DFT results

- Al2In2N2PAs (Pmm2, no. 25): r2SCAN+D4 density of states within about 0.2 eV of the Fermi level 0.144 states/eV per atom